According to DFT-PBEsol, a film with its surfaces parallel to the (100) planes of Ca₂Ir₂In (~10 Å thick, indexed on the ordered crystal's axes) has an electronic DOS in a window of about ±0.2 eV centered on the Fermi energy of 0.512 states/eV per atom.
At the hybrid DFT (HSE06) level, S substituting for P in rock-salt ScP (Fm-3m) (1 in 27) (remark: doubtful: it includes the strain energy of another functional's geometry) shows a substitutional energy of -1.51 eV.
At the r2SCAN+D3(BJ)-ATM level, CaCu₂Al (P6₃/mmc) shows an electronic DOS in a window of about ±0.2 eV centered on the Fermi energy of 0.404 states/eV per atom.
According to DFT-PBEsol, Cu substituting for Co in Ca2CoC2N2 (C2/c) (1 in 4) (remark: doubtful: it relaxed to a cell whose proportions differ from the given one's by over 8%) has an electronic DOS in a window of about ±0.4 eV centered on the Fermi energy of 0.247 states/eV per atom.
At the DFT (r2SCAN) level, F incorporated on the O sublattice (site 2 of 3) in Y₄S₃O₄ (Amm2) (1 in every 12 substituted) shows a lattice parameter a of 8.233 Å, a b-axis lattice constant of 3.756 Å, a unit cell dimension c of 11.99 Å, an average of the 4 shortest interatomic distances from the doping site of 2.411 Å and a relative change in mean atomic volume of -0.321 %.
According to DFT-PBEsol, I substituting for Te (next to 3 Ge and 3 Te) in GeSb2Te4 (R-3m) (under +1.5% of biaxial strain in the (0001) plane (on the ordered crystal's own axes), 6.25% I) has an electronic DOS in a window of about ±0.4 eV centered on the Fermi energy of 0.435 states/eV per atom.
At the hybrid DFT (HSE06) level, the (001) surface of Y4Ga2N (I4/mmm) (14.8 Å film) shows a calculated VBM–CBM gap of 0.00 eV.
According to hybrid DFT (HSE06), Cs₂ThIBr₅ (I4mm) has a calculated VBM–CBM gap of 4.86 eV.
According to SevenNet-0+D3(BJ) (machine-learned potential), KLi₂Au₃P₂ (R3̄m) has an E_f of -0.41 eV/atom.
At the DFT (LDA) level, a free-standing 2D crystal of CoI₃ (R3̄) (1-layer slab) shows an ionisation energy of 5.56 eV.
At the SOGGA level, a free-standing 2D crystal of MnCoNiSe₃ (P2₁/m) (1-layer slab) (remark: doubtful: it includes the strain energy of another functional's geometry) shows an E_f of -0.27 eV/atom.
At the DFT-PBEsol level, the TiCo₂Al₃(1 1 0) surface (P4/mmm) (9.9 Å thick layer) shows an electronic DOS in a window of about ±0.2 eV centered on the Fermi energy of 0.824 states/eV per atom.
At the hybrid DFT (HSE06) level, a neutral Ga-on-As antisite defect in Ga₄N₂AsSb (P4̄m2) (supercell size: 32 atoms, reference: pure elements) (remark: doubtful: it includes the strain energy of another functional's geometry) shows a formation energy E_f of 1.55 eV.
According to DFT (r2SCAN), SnGeSi14 (F-43m) has a calculated largest gap near EF of 0.419 eV and a calculated HOMO-LUMO energy gap ΔEHL of 0.419 eV.
According to hybrid DFT (HSE06), the (001) surface of SrNiSi (P213) (9.4 Å film) has an E_vac − EF of 3.09 eV.
According to hybrid DFT (HSE06), the neutral Rh vacancy in ScRhZn₄ (F4̄3m) (calculated in a cell of 24 atoms) has a calculated HOMO-LUMO energy gap ΔEHL of 0.000 eV.
At the hybrid DFT (HSE06) level, Sc substituting for Hf in HfNiAl5 (P4/mmm) (1 in 4) (remark: doubtful: it includes the strain energy of another functional's geometry) shows a substitutional energy of -0.46 eV.
According to DFT (r2SCAN), the KInO₂(112̄0) surface (P6₃/mmc) (5.0 Å thick layer) has an E_vac − E_CBM of 2.29 eV.
At the DFT-PBEsol level, the MgZr₂(101̄1) surface (C2/m) (5.5 Å thick layer) shows an electronic DOS in a window of about ±0.2 eV centered on the Fermi energy of 0.998 states/eV per atom.
At the DFT-PBEsol level, Sr₅N₂S₂ (C2/m) shows a bulk modulus B0 of 53 GPa.
At the hybrid DFT (HSE06) level, Co substituting for Ni (4-fold site) in AuNi5Te8 (I-4m2) (1 in 10) shows an electronic DOS in a window of about ±0.4 eV centered on the Fermi energy of 0.457 states/eV per atom.
According to revPBE0, Cu substituting for Ag (site 1 of 4) in AgCl (R3m) (1 in 16) has a calculated largest gap near EF of 3.135 eV and a calculated HOMO-LUMO energy gap ΔEHL of 3.135 eV. Experiment gives undoped AgCl (Fm-3m) a band gap of 3.2 eV (indirect).
At the MACE-MPA-0 (machine-learned potential) level, a neutral In-on-Mg antisite in SrMg4In8 (C2/m) (26-atom cell, from the pure elements) shows a formation energy E_f of 0.32 eV.
According to hybrid DFT (HSE06), the Mg₄AlSn(1 0 1) surface (P4/mmm) (7.7 Å thick layer) has a calculated VBM–CBM gap of 0.00 eV.